First-principles data

compound & space group & system & functional & remark & result & measured \\
\hline
delafossite LuAgO$_{2}$ & R$\bar{3}$m, rhombohedral & at 1.5 GPa & vdW-DF & - & calculated minimum vertical band gap 2.630 eV & - \\
La$_{2}$Lu$_{2}$N$_{3}$F$_{3}$ & Pm, monoclinic & -1% biaxial strain in the (001) plane & PBEsol & - & calculated minimum vertical band gap 1.964 eV & - \\
GaN$_{5}$O$_{14}$ & I$\bar{4}$, tetragonal & +4.5% biaxial strain in the (001) plane, other dimensions held & r²SCAN+D3(BJ) & - & total energy per atom referenced to zero strain 2.113 meV atom⁻¹; ⟨σ$_{∥}$⟩ (tension positive) 1.250 GPa & - \\
ordered Ge$_{0.125}$Si$_{0.875}$ & Cm, monoclinic & started as Cm & PBE & doubtful: it includes the strain energy of another functional's geometry & formation energy 0.01 eV per atom & - \\
AlSb & - & two-dimensional structure & LDA & - & electronic density of states near the Fermi level (within about 0.2 eV) 0.448 states/eV per atom & - \\
InBNP & P3m1, trigonal & at 4 GPa & PBEsol & - & ΔV/V -2.750 % & - \\
Mg$_{2}$NCl & R$\bar{3}$m, rhombohedral & - & LDA & - & volume 13.7 A^3/atom & - \\
NbWTi2O8 (niobium tungsten titanium oxide) & P2/m, No. 10 & -1% biaxial strain in the (010) plane & PET-OMAD-S (machine-learned potential) & - & total energy per atom referenced to zero strain 2.541 meV atom⁻¹; ⟨σ$_{∥}$⟩ (tension positive) -3.822 GPa & - \\
HfSi$_{4}$CGe$_{4}$ & R3m, rhombohedral & - & PET-OMat-S (machine-learned potential) & doubtful: it includes the strain energy of another functional's geometry & formation energy 0.26 eV per atom & - \\
MoSeTe & P63mc & - & rev-vdW-DF2 & - & m$_{h}$* (harmonic average over directions) 1.044 m0; Voigt–Reuss–Hill shear modulus 29.62 GPa; Young's modulus E in the Hill approximation 72.68 GPa; C$_{11}$ 142.8 GPa; C$_{12}$ 36.44 GPa & - \\
Y2ScAlO6 & P-6m2 & +1% biaxial strain in the (0001) plane & PBEsol & - & unit cell dimension a 3.545 angstrom; c lattice constant 11.60 angstrom; volumetric mass density 4.549 g/cc; average distance from each atom to its closest neighbor 2.010 angstrom; shortest Sc–X distance (X in the first shell) 2.046 angstrom; distance from scandium to the furthest atom in its first coordination sphere 2.047 angstrom & - \\
ordered Cd$_{0.25}$Zn$_{0.75}$S & P3m1, trigonal & +2.4% uniaxial strain along [1-100] & PET-OMat-S (machine-learned potential) & - & volume 21.8 A^3/atom & - \\
AlBiO$_{3}$ & Pm$\bar{3}$m, cubic & on the lattice of TiBiO3 & LAK & - & calculated bandgap 1.73 eV & - \\
ZrS$_{2}$ & - & two-dimensional structure, +1% uniaxial strain along a shortest lattice vector & PBE & - & calculated minimum vertical band gap 1.629 eV & - \\
zincblende CdS & - & - & PBE & - & calculated bandgap 1.02 eV & band gap 2.42 eV (sphalerite, 298 K) \\
MoIrCoNi & Pmmm, orthorhombic & - & SevenNet-l3i5 (machine-learned potential) & - & formation energy -0.08 eV per atom & - \\
CoPt$_{2}$Si$_{6}$ & I4/mmm, tetragonal & - & r2SCAN & - & electronic density of states near the Fermi level (within about 0.2 eV) 0.144 states/eV per atom & - \\
TaWS$_{3}$Te & P3m1, trigonal & - & PBEsol & doubtful: it includes the strain energy of another functional's geometry & formation energy -0.75 eV per atom & - \\
Zn3SeTe2 & P3m1 & - & Stillinger-Weber (force field) & - & C$_{44}$ 25.23 GPa; Hill-averaged Poisson ratio 0.321; polycrystalline P-wave velocity 4.397 km/s; transverse wave speed c$_{T}$ in a polycrystalline solid 2.259 km/s; Θ$_{D}$ (elastic) 252.7 K & - \\
TiSiO4 & C2 & +1% biaxial strain in the (010) plane & PBEsol & doubtful & m$_{h}$* (harmonic average over directions) 1.989 m0 & - \\
CoCuAl$_{2}$ & P4/mmm, tetragonal & - & PBE & - & volume 12.5 A^3/atom & - \\
Os2Si3 & Pbcn & +3% biaxial strain in the (001) plane, other dimensions held & PBE0@PBE & - & calculated bandgap 2.49 eV & unstrained Os2Si3 (Ru2Si3 type, orthorhombic, Pbcn): band gap 2.3 eV (300 K, direct) \\
Co$_{3}$NiSi$_{8}$ & C2/m, monoclinic & -0.5% biaxial strain in the (001) plane & PBEsol & - & unit cell dimension a 12.42 angstrom; cell parameter along the b axis 3.746 angstrom; c lattice constant 6.546 angstrom; volumetric mass density 5.094 g/cc; average distance from each atom to its closest neighbor 2.290 angstrom; shortest Si–X distance (X in the first shell) 2.280 angstrom & - \\
ordered WS$_{1.25}$Se$_{0.75}$ & P3m1, trigonal & - & LDA (VWN) & - & calculated minimum vertical band gap 0.943 eV & - \\
PdPt$_{3}$ & R$\bar{3}$m, rhombohedral & on the lattice of PdNi3 & PBEsol & - & electronic density of states near the Fermi level (within about 0.2 eV) 1.177 states/eV per atom; average electron speed at the Fermi level 5.363 10⁵ m/s & - \\
ZrWGa$_{6}$ & C2/m, monoclinic & -2% biaxial strain in the (010) plane & PBE & - & distance from tungsten to the furthest atom in its first coordination sphere 2.935 angstrom; lattice strain perpendicular to the (010) planes 1.789 % & - \\
Y$_{2}$Sc$_{3}$In$_{2}$N$_{7}$ & R3m, rhombohedral & - & PBEsol & - & formation energy -1.35 eV per atom & - \\
Ga2AlB3P6 & Amm2 & - & PBE+D3(BJ) & - & volumetric mass density 2.687 g/cc; average distance from each atom to its closest neighbor 2.086 angstrom; unit cell dimension a 7.000 angstrom; cell parameter along the b axis 3.615 angstrom; c lattice constant 18.79 angstrom; average of the 3 shortest interatomic distances from the P site 2.087 angstrom & - \\
Zr2SeTe3 & Pm & - & LDA & - & volume 27.5 A^3/atom & - \\
PbSnSSe & R3m, rhombohedral & +1.6% biaxial strain in the (0001) plane, other dimensions held & PBEsol & - & total energy per atom referenced to zero strain 4.800 meV atom⁻¹; ⟨σ$_{∥}$⟩ (tension positive) 1.913 GPa & - \\
ordered Al$_{0.25}$In$_{0.75}$As & P$\bar{4}$3m, cubic & - & LDA & - & lowest ω$_{opt}$(Γ) (< 0 if imaginary) 48.62 cm-1 & - \\
Rh3Co2B2C2 & P63/mmc & - & PBE & - & formation energy 0.07 eV per atom & - \\